Ga₂Al₃N₅ (Imm2, No. 44) by r²SCAN → harmonic average of the effective mass of holes over crystal directions 0.878 mₑ
MgPtO₃ (Cmcm, No. 63) by GAM → harmonic average of the effective mass of holes over crystal directions 2.281 mₑ
TaBiO₅ (C2/c, No. 15) by r2SCAN+D3(BJ) → harmonic average of the effective mass of holes over crystal directions 2.459 mₑ
NaLiCs₂S₂ (C2/m, No. 12) by DFT-LDA → harmonic average of the effective mass of holes over crystal directions 0.986 mₑ
Cs₄Pt₂S₂TeSe (Cm, No. 8) by DFT-LDA → harmonic average of the effective mass of holes over crystal directions 0.867 mₑ, Hill-averaged shear modulus GH 12.24 GPa, Young's modulus (Voigt–Reuss–Hill average) 32.90 GPa, maximum zone-centre phonon frequency ω_max of the modelled cell 319.7 1/cm, Poisson's ratio (Voigt–Reuss–Hill average) 0.344, polycrystalline P-wave velocity 2.778 km s⁻¹
Mg₂CdS₂Se (Cmc2₁, No. 36) by r²SCAN → harmonic average of the effective mass of holes over crystal directions 0.694 mₑ
Ca₃SbBr₂Cl (P4/mmm, No. 123) by GGA-PBEsol → harmonic average of the effective mass of holes over crystal directions 0.307 mₑ, Hill-averaged shear modulus GH 21.39 GPa, Young's modulus (Voigt–Reuss–Hill average) 52.99 GPa, maximum zone-centre phonon frequency ω_max of the modelled cell 244.7 1/cm, ΔE_mix vs. Pm-3m Ca₃SbBr₃ and Pm-3m Ca₃SbCl₃ 2.617 meV atom⁻¹, Poisson's ratio (Voigt–Reuss–Hill average) 0.238
Sc₂AlInO₆ (P2₁/c, No. 14) by r²SCAN → harmonic average of the effective mass of holes over crystal directions 2.493 mₑ, maximum zone-centre phonon frequency ω_max of the modelled cell 703.3 1/cm
Cd₂Mn₃SSe₄ (R3m, No. 160) by r2SCAN+rVV10 (remark: not the ground state) → harmonic average of the effective mass of holes over crystal directions 0.285 mₑ, maximum local spin moment 4.533 μ_B
Sr4SeS3 (Cmmm) by HISS+SOC → harmonic average of the effective mass of holes over crystal directions 0.566 mₑ, Hill-averaged shear modulus GH 34.36 GPa, Young's modulus (Voigt–Reuss–Hill average) 84.37 GPa, maximum zone-centre phonon frequency ω_max of the modelled cell 242.6 1/cm, Poisson's ratio (Voigt–Reuss–Hill average) 0.228, polycrystalline P-wave velocity 5.012 km s⁻¹
Ti₂N₂O (Cmc2₁, No. 36) by r2SCAN+D3(BJ) (remark: doubtful) → harmonic average of the effective mass of holes over crystal directions 2.061 mₑ
sodium tellurate(VI) (I-42m, No. 121) by DFT-LDA (remark: doubtful) → harmonic average of the effective mass of holes over crystal directions 6.555 mₑ
In3AlAs3Sb (Pmm2) by SCAN (remark: doubtful: the gap is so narrow that the bands may be inverted) → harmonic average of the effective mass of holes over crystal directions 0.053 mₑ
KAgBr₂ (P4/nmm, No. 129) by mBEEF → harmonic average of the effective mass of holes over crystal directions 1.140 mₑ
CdHgZnSe₃ (Imm2, No. 44) by r²SCAN → harmonic average of the effective mass of holes over crystal directions 0.146 mₑ
LaCdAsO (P4/nmm, No. 129) by rMGGAC → harmonic average of the effective mass of holes over crystal directions 0.420 mₑ
CdPbTe₂ (R3m, No. 160) by r2SCAN+rVV10 → harmonic average of the effective mass of holes over crystal directions 0.523 mₑ
KLiHgS2 (I-4m2) by TASK → harmonic average of the effective mass of holes over crystal directions 0.711 mₑ
Tl₂O₆BrCl (R3m, No. 160) by GGA-PBEsol → harmonic average of the effective mass of holes over crystal directions 1.543 mₑ, Hill-averaged shear modulus GH 9.84 GPa, Young's modulus (Voigt–Reuss–Hill average) 25.14 GPa, elastic modulus C11 43.82 GPa, elastic modulus C12 18.32 GPa, elastic modulus C13 13.02 GPa
BaAu₂SiO₃Se (P1, No. 1) by GGA-PBEsol → harmonic average of the effective mass of holes over crystal directions 0.619 mₑ, Hill-averaged shear modulus GH 14.12 GPa, Young's modulus (Voigt–Reuss–Hill average) 37.74 GPa, Poisson's ratio (Voigt–Reuss–Hill average) 0.337, polycrystalline P-wave velocity 2.772 km s⁻¹
Ag2MnZrSe4 (Fmm2) by HSE (remark: doubtful) → harmonic average of the effective mass of holes over crystal directions 1.482 mₑ
Na₂CaMgAs₂ (P-4m2, No. 115) by N12 (remark: doubtful) → harmonic average of the effective mass of holes over crystal directions 1.988 mₑ
Cs₂Au₂HfSe₃S (P1, No. 1) by rev-vdW-DF2 (remark: doubtful) → harmonic average of the effective mass of holes over crystal directions 0.663 mₑ
CuZn₂AlS₄ (I-42m, No. 121) by GGA-PBEsol → harmonic average of the effective mass of holes over crystal directions 0.570 mₑ, Hill-averaged shear modulus GH 35.42 GPa, Young's modulus (Voigt–Reuss–Hill average) 93.23 GPa, elastic modulus C11 112.9 GPa, elastic modulus C12 68.83 GPa, elastic modulus C13 70.52 GPa